Calculated properties

According to DFT-PBEsol, the (10-10) surface of PtTe2 (space group P-3m1) (7.0 Å film) has a surface energy of 0.54 J/m2.
According to DFT-PBE, the (100) surface plane of IrRh₅ (space group C2/m) (slab thickness = 13.3 Å) has a surface energy of 2.04 J/m2.
At the PBE+D3(BJ) level, I substituting for Te (ITe) (site 2 of 3) in Sc₂TeSe (space group P3m1) (1 of 9 replaced) shows a substitution energy E_sub of 0.56 eV.
At the DFT (LDA) level, a sheet of NbSSe (space group P63mc) (3 layers) shows an electronic density of states near the Fermi level (within about 0.2 eV) of 0.905 states/eV per atom.
At the DFT-PBEsol level, InGa₂AlO₆ (space group R3) shows a conduction-band effective mass of 0.25 m0.
At the DFT-PBE level, the (100) surface plane of TiO₂(B) (slab thickness = 17.6 Å) shows a valence band maximum below the vacuum level of 7.45 eV. In the lab, TiO2 (phase not stated) shows an ionisation energy of 7.3 eV.
According to r2SCAN+D3(BJ), InGaAl₂Se₅S (space group Pm) (remark: doubtful: it includes the strain energy of another functional's geometry) has a formation energy of -0.82 eV/atom.
At the DFT-PBEsol level, the (100) surface plane of tetragonal ZrO₂ (slab thickness = 7.2 Å) (remark: doubtful: it includes the strain energy of another functional's geometry) shows a surface energy of 1.05 J/m2. Experiment gives ZrO2 (tetragonal, P42/nmc) a mean surface energy of 0.9 J/m² (powder, nanostructure, surface enthalpy, nanocrystalline, area from XRD crystallite size, oxide melt solution calorimetry).